Calculated properties

At the r2SCAN level, a MoNi4/Ga2AsSb(001) Schottky junction shows an interfacial energy σ of 0.50 J m-2. At the r2SCAN level, Pd3Sn on 3C-SiC(001) shows an interfacial energy σ of 1.24 J m-2. According to r2SCAN, a ScNi/GaN(0001) Schottky junction has an interfacial energy σ of -0.02 J m-2. According to r2SCAN, a TaB2/CdS(10-10) Schottky junction has an interfacial energy σ of 0.30 J m-2. At the r2SCAN level, a RhGa/Ge(001) Schottky junction shows an interfacial energy σ of 0.73 J m-2. At the r2SCAN level, a ZrGa2/InGaAs2(110) Schottky junction shows an interfacial energy σ of 0.66 J m-2. According to r2SCAN, a Mg2Y/4H-SiC(000-1) Schottky junction has an interfacial energy σ of 0.98 J m-2. At the r2SCAN level, a HfSi2/InAlAs2(001) Schottky junction shows an interfacial energy σ of 0.10 J m-2. According to r2SCAN, TiZn3 on SiGe(001) has an interfacial energy σ of 0.62 J m-2. According to r2SCAN, Cr3Si on BeTe(001) has an interfacial energy σ of 2.49 J m-2. According to r2SCAN, an In/InGaP2(001) Schottky junction has an interfacial energy σ of 0.42 J m-2. According to r2SCAN, a RuGa/Ge(110) Schottky junction has an interfacial energy σ of 0.66 J m-2. According to r2SCAN, TiB on SiGe(001) has an interfacial energy σ of 1.25 J m-2. At the r2SCAN level, a Nb5Si3/SiGe(001) Schottky junction shows an interfacial energy σ of 1.48 J m-2. According to r2SCAN, a Ta2AlC/Ge(111) Schottky junction has an interfacial energy σ of 0.74 J m-2. At the r2SCAN level, a Rh2P/Si(111) Schottky junction shows an interfacial energy σ of -0.26 J m-2. At the r2SCAN level, TaNi2 on InAs(001) shows an interfacial energy σ of 0.98 J m-2. According to r2SCAN, a Tm/InAlAs2(001) Schottky junction has an interfacial energy σ of -2.95 J m-2. At the r2SCAN level, a HfNi2Si2/Si(001) Schottky junction shows an interfacial energy σ of 1.29 J m-2. At the r2SCAN level, a LaGa2/GaAs(001) Schottky junction shows an interfacial energy σ of 0.23 J m-2. According to r2SCAN, Pt3Zn on 4H-SiC(000-1) has an interfacial energy σ of -0.65 J m-2. At the r2SCAN level, a HfC/Ge(110) Schottky junction shows an interfacial energy σ of 1.06 J m-2. According to r2SCAN, PdCoO2 on InGaAs2(001) has an interfacial energy σ of -1.59 J m-2. According to r2SCAN, ScGa3 on InGaAs2(110) has an interfacial energy σ of 0.28 J m-2. At the r2SCAN level, a ZrC/InGaAs2(001) Schottky junction shows an interfacial energy σ of 0.28 J m-2. At the r2SCAN level, a PtSi/GaAs(001) Schottky junction shows an interfacial energy σ of 0.71 J m-2. At the r2SCAN level, FeB4 on Ge(111) shows an interfacial energy σ of 1.29 J m-2. At the r2SCAN level, a ScRh/6H-SiC(0001) Schottky junction shows an interfacial energy σ of 1.61 J m-2. According to r2SCAN, Ir on InGaAs2(110) has an interfacial energy σ of 0.94 J m-2. According to r2SCAN, a Mo5Si3/Si(111) Schottky junction, with segregated Pt has an interfacial energy σ of 0.86 J m-2. According to r2SCAN, a PdSn/CdTe(110) Schottky junction has an interfacial energy σ of 0.71 J m-2. At the r2SCAN level, an Au/CdSe(000-1) Schottky junction shows an interfacial energy σ of 0.56 J m-2.